First-principles data

| Formula | Symmetry | Case | Method | Result | experiment |
|---|---|---|---|---|---|
| NiAs-type VTe | P63/mmc | - | DFT-r2SCAN | density 6.46 g/cm³; E$_{compound}$ − E$_{competing}$ phases -72 meV per atom; cohesive energy per atom 4.11 eV/atom | - |
| Ir$_{2}$CaSi$_{2}$ | I4/mmm | - | DFT-r2SCAN | density 9.58 g/cm³; E$_{compound}$ − E$_{competing}$ phases -117 meV per atom; cohesive energy per atom 6.16 eV/atom; electronic density of states at the Fermi level N(E$_{F}$) 0.25 per eV per atom | - |
| GaTlS$_{2}$ | I4/mcm | - | r2SCAN+rVV10 | density 6.01 g/cm³; E$_{compound}$ − E$_{competing}$ phases 32 meV per atom; cohesive energy per atom 3.61 eV/atom | GaTlS2 (C2/c): density = 5.72 g/cm³ (single crystal, 293 K) |
| NpLi$_{2}$N$_{2}$ | P$\bar{3}$m1 | - | DFT-r2SCAN | density 7.93 g/cm³; cohesive energy per atom 4.52 eV/atom | - |
| PdBrCl | P2$_{1}$ | - | r2SCAN+rVV10 | density 5.21 g/cm³; E$_{compound}$ − E$_{competing}$ phases 7 meV per atom; cohesive energy per atom 2.96 eV/atom | - |
| KBaAl2Si2 | P-3m1 | - | DFT-r2SCAN | density 2.83 g/cm³; E$_{compound}$ − E$_{competing}$ phases 31 meV per atom; cohesive energy per atom 3.51 eV/atom; electronic density of states at the Fermi level N(E$_{F}$) 0.29 per eV per atom | - |
| PtLa$_{2}$ | I4/mcm | spin polarization neglected | DFT-r2SCAN | density 8.86 g/cm³; cohesive energy per atom 5.32 eV/atom; electronic density of states at the Fermi level N(E$_{F}$) 1.007 per eV per atom | - |
| Mg(OH)2·3H2O | Cc | - | r2SCAN+rVV10 | density 1.88 g/cm³; E$_{compound}$ − E$_{competing}$ phases 47 meV per atom; cohesive energy per atom 3.80 eV/atom | - |
| WFe$_{2}$O$_{6}$ | P4$_{2}$/mnm | - | DFT-r2SCAN | density 6.81 g/cm³; E$_{compound}$ − E$_{competing}$ phases 30 meV per atom; cohesive energy per atom 5.75 eV/atom | - |
| KNi4Al2As2 | I4/mmm | - | DFT-r2SCAN | density 5.45 g/cm³; cohesive energy per atom 4.09 eV/atom; electronic density of states at the Fermi level N(E$_{F}$) 0.652 per eV per atom | - |
| CH$_{3}$PCl$_{3}$ | Cm | - | r2SCAN+D4 | density 1.50 g/cm³; E$_{compound}$ − E$_{competing}$ phases 30 meV per atom | - |
| RbPdVF6 | F-43m | - | r2SCAN+U | density 4.22 g/cm³; E$_{compound}$ − E$_{competing}$ phases 111 meV per atom | - |
| Al$_{2}$Ru | P6$_{4}$22 | - | DFT-PBE | density 6.10 g/cm³; E$_{compound}$ − E$_{competing}$ phases 17 meV per atom; cohesive energy per atom 5.22 eV/atom | Al2Ru (Fddd): density = 6.206 g/cm³ (X-ray) |
| Cu$_{2}$MgLa | P6$_{3}$/mmc | - | DFT-PBE | density 5.72 g/cm³; E$_{compound}$ − E$_{competing}$ phases 3 meV per atom; cohesive energy per atom 3.38 eV/atom; electronic density of states at the Fermi level N(E$_{F}$) 0.84 per eV per atom | - |
| Ni2CoSe3 | P63/mmc | - | DFT-r2SCAN | density 6.96 g/cm³; cohesive energy per atom 3.90 eV/atom | - |
| CdFe$_{6}$Ge$_{6}$ | P6/mmm | - | DFT-r2SCAN | density 7.97 g/cm³; cohesive energy per atom 3.97 eV/atom; electronic density of states at the Fermi level N(E$_{F}$) 0.287 per eV per atom | - |